An In atom (bonded to 6 O; 3.86 Å from the defect) at interstitial H (charge -1; as H on metal; nearest metals In at 1.9 Å, In at 2.0 Å, Zn at 2.5 Å, Ga at 2.7 Å and Zn at 3.1 Å) in a-InGaZnO (In:Ga:Zn = 2:2:1) was studied in r²SCAN (remark: not checked against measurements; a learned potential made the glass; usually not the lowest form at this charge; includes a lasting rearrangement of the glass; without the cell's charged background, about 0.2 eV higher per unit of positive charge; with the core hole its sign may differ), where its initial-state In 1s binding-energy shift (relative to its element's mean in the defect-free film) equals -0.53 eV and its initial-state In 1s binding-energy shift (relative to the same atom without the defect) equals 0.04 eV.

Within scalar-relativistic PBE0, an isolated system of one neutral palladium atom and one neutral tantalum atom (zero of energy at infinitely separated atoms, lowest electronic state obtained) (remark: not checked against measurements; lacks spin-orbit coupling, which matters here) is found to have an interaction energy (1.1 Å apart) of 140.3 eV, an interaction energy (1.2 Å apart) of 85.86 eV, an interaction energy (1.3 Å apart) of 51.92 eV, an interaction energy (1.4 Å apart) of 30.74 eV, an interaction energy (1.5 Å apart) of 17.54 eV and an interaction energy (1.6 Å apart) of 9.345 eV.

Within harmonic transition-state theory on optB88-vdW//rev-vdW-DF2, the reaction Ru(EtCp)(dmpd)* → Ru(cyclo[C(CHCH3)CHCHCHCH])(dmpd)* + H* on Ru(0001) precovered with 5.0 H per nm² (1.59 nm² cell, dmpd: 2,4-dimethylpentadienyl) (remark: the same calculation in rev-vdW-DF2 missed its lab check on clean surfaces' barriers; the search may have missed a lower arrangement of the layer; may be too fast, as any rise to the separated fragments isn't counted) is found to have a log10 of the forward rate constant in s⁻¹ (200 °C) of 9.5, a log10 of the forward rate constant in s⁻¹ (300 °C) of 10.1 and a log10 of the forward rate constant in s⁻¹ (400 °C) of 10.6.

Within RPBE ΔSCF on r2SCAN+rVV10 geometries, a Cl atom (bonded to Al of the surface; Cl-surface Al 2.18 Å) of the adsorbed product of the step MoO2Cl* → MoO2* + Cl* (earlier: MoO2Cl2 dissociates at its bond to Cl) on clean Al(111) surface (surface coverage 0.91 nm⁻²) (remark: its lab check passed, but had no case like this; the product may have lower forms) is found to have a core-level Cl 2p3/2 binding energy (from the Fermi level, calibrated to one measured line) of 198.11 eV.

Within PBEsol on r2SCAN+rVV10 geometries, a free-standing (001) slab of polar orthorhombic (Pca21) HfO2 with 6 cation layers (bulk P ∥ c, 1×2 cell, 2 × [OH⁻(ads) on the +P face, H⁺(ads) on the −P face] + 1 Ca_Hf + 1 V_O per 52 Å² cell, central layers doped) (remark: not checked against measurements; sensitive to the arrangement of H; its sign can depend on which middle layer the dopants took) is found to have a change on doping in the vacuum-level step (polarization's positive face minus polarization's negative face) of -1.34 eV.

Within r²SCAN, Mn in fcc Cu at the Σ = 11 symmetric tilt boundary, GB plane (113), rotation axis [1-10] (one impurity atom per 0.85 nm²) (remark: not checked against measurements) is found to have a free-surface segregation energy from a substitutional site in bulk Cu (negative if bound) (solute at its most stable site on either fracture surface) of -0.16 eV.

The etch step *Pt + *O → PtO(g) (the Pt is an adatom, and takes O from the terrace) on Pt(111) bearing 0.9 terrace O per nm² (lateral cell area of 1.07 nm²) was studied in r2SCAN+rVV10 (remark: not checked against measurements; its electronic state is in doubt; the product is barely a minimum), where its reaction energy (to the adsorbed products, before desorption) equals 0.58 eV.

Within r²SCAN, polar orthorhombic (Pca21) HfO2 with Mg on 9.38% of the cation sites and compensating vacancies on 4.69% of the O sites (stress-free, one quasi-random Hf29Mg3O61 cell, single domain, axis 1 the long one and 3 along the polarization as counted from fluorite) (remark: not checked against measurements) is found to have an elastic constant C11 of 331 GPa, an elastic constant C22 of 377 GPa, an elastic constant C33 of 379 GPa, an elastic constant C23 of 122 GPa, an elastic constant C13 of 102 GPa and an elastic constant C12 of 130 GPa.

the gas-phase reaction Ir(CH2CHCHCH2)Cp → Ir(CH2CHCHCH2) + Cp was studied in a collision-limit estimate on ωB97M(2)//PBE0-D3(BJ) with Lindemann falloff (remark: not checked against measurements), where its log10 of an upper bound on the rate constant in s⁻¹ (300 °C, in 100 Pa of N2) equals -30.2.

Within B3LYP-D4/C-PCM, the sixth transition state in the aqueous cleavage of the Si-N bond of Si(NH2)F2-NHSiH3 (a cluster model of silicon nitride) by water (3 further explicit waters, in pure water, associative path; at this point: Si-N breaks) is found to have a Si-N distance (bond to the leaving group) of 2.771 Å and a magnitude of the imaginary frequency of 87 cm-1.

lithium niobate (LiNbO3) (space group No. 161) (LiNbO3 structure, (0001) biaxial tension, equal in-plane strains, zero out-of-plane normal stress) was studied in RPBE (remark: not checked against measurements; in r2SCAN an instability sets in before the peak), where its ideal biaxial strength (first peak of the true stress) equals 7.14 GPa and its engineering biaxial strain at the peak stress equals 8 %.

Within RPBE//rev-vdW-DF2, the reaction MoCp(CO)3* → MoCp(CO)2* + CO* on Mo(110) (remark: this method puts whole depositions too far uphill) is found to have a reaction energy (each species adsorbed separately) of 0.01 eV.

Within r2SCAN+rVV10//rev-vdW-DF2, the reaction MoH(NH2)Cp2* → MoHCp2* + NH2* on Mo/N-terminated β-Mo2N(001) (remark: this method puts whole depositions too far uphill) is found to have a reaction energy (each species adsorbed separately) of -0.07 eV.

Within HSE06 on r2SCAN geometries, an In atom (bonded to 5 O at 2.05 to 2.24 Å) in a-InGaZnO (In:Ga:Zn = 1:2:1) (defect-free, melt-quenched sample 2) (remark: such values missed their lab check, which had only other elements; a learned potential made the glass) is found to have a quadrupole coupling C_Q of ¹¹⁵In of 274 MHz.

Within PW6B95-D3(BJ)//ωB97X-D3(BJ), the reactant complex (RC) for the ligand-exchange reaction MoOCl4 + AlH3 → MoH(O)Cl3 + AlH2Cl in the gas phase (spin singlet) (remark: not checked against measurements) is found to have an enthalpy at 298 K relative to the separated reactants of -79.5 kJ/mol.

Within RPBE on r2SCAN geometries, one impact of a neutral 66 eV Ar atom on graphite (0001) (incident along the normal, on a line that passes 0.70 Å from C at the top and 0.72 Å from C at the top, slab at 0 K, at the moment of the greatest force on the projectile) (remark: not checked against measurements; one trajectory, not a mean) is found to have a potential energy (relative to the slab at rest and the projectile far away) of 27.02 eV.